According to GGA-PBEsol, Co6BSi2 [P-62m] has a density of states within about 0.4 eV of the Fermi energy of 1.065 states/eV per atom, a DOS spin polarization near EF of -40.55 % and a largest local spin magnetic moment μ_spin of 0.924 μB.
At the MS-B86bl level, Ti2RuAu [P4/mmm] shows a density of states within about 0.4 eV of the Fermi energy of 0.900 states/eV per atom.
According to r²SCAN, neutral Sn_{i} in CaY2SnN [P4/mmm] (30-site supercell) has a density of states within about 0.4 eV of the Fermi energy of 0.321 states/eV per atom.
According to LAK, CaMg11Pd [C2/m] has a density of states within about 0.4 eV of the Fermi energy of 0.430 states/eV per atom.
At the mBEEF level, Zr_{Ni} in L12 Ni3Sn (1-in-24 replacement) shows a density of states within about 0.4 eV of the Fermi energy of 0.644 states/eV per atom.
At the LDA level, Co3CdN [Pm-3m] shows a density of states within about 0.4 eV of the Fermi energy of 1.201 states/eV per atom, a DOS spin polarization near EF of -32.82 % and a largest local spin magnetic moment μ_spin of 0.861 μB.
According to rVV10, Nb3Mo9S6As2Se16 [P31m] (close pair) has a density of states within about 0.4 eV of the Fermi energy of 0.414 states/eV per atom and a pair interaction energy (negative = attractive) of -0.021 eV.
At the rev-vdW-DF2 level, neutral V_{Pt} (9-fold site) in YPt3P [Pm] (30-site supercell) shows a density of states within about 0.4 eV of the Fermi energy of 0.488 states/eV per atom.
At the r²SCAN level, neutral V_{P} (next to 6 Ir and 3 Mg) in MgIrP [P31m] (27-site supercell) shows a density of states within about 0.4 eV of the Fermi energy of 0.236 states/eV per atom.
At the r²SCAN+SOC level, Ag_{Mg} in Ca4MgIn3 [R-3m] (1-in-4 replacement) shows a density of states within about 0.4 eV of the Fermi energy of 0.475 states/eV per atom.
According to BEEF-vdW, Ge substituting for Co in B2 CoFe [Pm-3m] (1 in 16) has a density of states within about 0.4 eV of the Fermi energy of 0.895 states/eV per atom, a DOS spin polarization near EF of -65.26 %, a net magnetic moment of the simulation cell (spin only) of 68.18 μB and a largest local spin magnetic moment μ_spin of 2.704 μB.
At the AM05 level, neutral V_{Te} (site 2 of 2) in Y8SiBi3Te4 [R-3m] (32-site supercell) shows a density of states within about 0.4 eV of the Fermi energy of 0.410 states/eV per atom.
According to r²SCAN, neutral In_{Bi} in Au4InBiSb2 [I4/mmm] (32-site supercell) has a density of states within about 0.4 eV of the Fermi energy of 0.443 states/eV per atom.
At the HISS level, neutral V_{In} in Ti2Pd2InGa [P-6m2] (36-site supercell) shows a density of states within about 0.4 eV of the Fermi energy of 0.425 states/eV per atom.
At the LDA level, Sn3Te2S2 [P-1] shows a density of states within about 0.4 eV of the Fermi energy of 0.379 states/eV per atom.
According to HSE, Zr2Ti6Si7Ge [Cm] has a density of states within about 0.4 eV of the Fermi energy of 0.266 states/eV per atom.
According to HSE, Ge substituting for Si in CaRh2Si2 [I4/mmm] (1 in 10) has a density of states within about 0.4 eV of the Fermi energy of 0.249 states/eV per atom.
According to r²SCAN+SOC, Sb_{Cu} in infinite-layer SrCuO2 [P4/mmm] (dopant: Sb, 12.5%) has a density of states within about 0.4 eV of the Fermi energy of 0.171 states/eV per atom.
At the LDA level, neutral V_{C} (site 2 of 3) in Ti6Cr2C3N5 [P1] (32-site supercell) shows a density of states within about 0.4 eV of the Fermi energy of 0.438 states/eV per atom, a DOS spin polarization near EF of 3.39 %, a net magnetic moment of the simulation cell (spin only) of 6.857 μB and a largest local spin magnetic moment μ_spin of 1.970 μB.
At the GFN1-xTB (tight binding) level, NbW3S3Se5 [Cm] shows a density of states within about 0.4 eV of the Fermi energy of 0.376 states/eV per atom.
At the HSE level, Mo substituting for Ta in TaIr2Cu [P4/mmm] (1 in 8) shows a density of states within about 0.4 eV of the Fermi energy of 0.234 states/eV per atom.
According to rMS-RPBEl, Pt_{Ni} (site 3 of 3) in Fe4RhNi3 [Pmma] (1-in-12 replacement) has a density of states within about 0.4 eV of the Fermi energy of 0.842 states/eV per atom, a DOS spin polarization near EF of -36.16 %, a net magnetic moment of the simulation cell (spin only) of 54 μB and a largest local spin magnetic moment μ_spin of 2.890 μB.
At the GFN1-xTB (tight binding) level, TaNb2WS8 [Imm2] shows a density of states within about 0.4 eV of the Fermi energy of 0.705 states/eV per atom.
According to r²SCAN, CuBiO3 [Pnma] has a density of states within about 0.4 eV of the Fermi energy of 0.399 states/eV per atom.
At the rev-vdW-DF2 level, a neutral Te vacancy (site 2 of 2) in Pt5S5Se3Te2 [P3m1] (45-atom cell) shows a density of states within about 0.4 eV of the Fermi energy of 0.281 states/eV per atom.
According to HSE12, Bi_{Ge} in La4Ge3 [I-43d] (1-in-12 replacement) (remark: doubtful) has a density of states within about 0.4 eV of the Fermi energy of 0.431 states/eV per atom.
According to rSCAN, HfPt5Pb2 [I4/mmm] has a density of states within about 0.4 eV of the Fermi energy of 0.450 states/eV per atom.
According to SCAN, Ni2BiSbP2 [P21] has a density of states within about 0.4 eV of the Fermi energy of 0.360 states/eV per atom.
According to GGA-PBEsol, Cd_{Ga} in Mg8Ga [I4/mmm] (1-in-8 replacement) has a density of states within about 0.4 eV of the Fermi energy of 0.400 states/eV per atom.
At the PBEsol+SOC level, CeNbO4 [C2/c] shows a density of states within about 0.4 eV of the Fermi energy of 1.294 states/eV per atom, a largest local spin magnetic moment μ_spin of 0.717 μB and a max. abs. orbital moment on a single atom of 0.808 μB.
At the GGA-PBEsol level, Nb2FeGa3 [P63/mmc] shows a density of states within about 0.4 eV of the Fermi energy of 0.682 states/eV per atom, a DOS spin polarization near EF of -9.14 % and a largest local spin magnetic moment μ_spin of 1.001 μB.
According to GGA-PBEsol, Sb_{Sc} in NiAs-type scandium monotelluride [P63/mmc] (1-in-18 replacement) has a density of states within about 0.4 eV of the Fermi energy of 0.789 states/eV per atom.